Calculated properties

| Formula | Symmetry | Theory | Incompressibility [GPa] |
|---|---|---|---|
| Mg2CuAl | P63/mmc | EAM (force field) | 60 |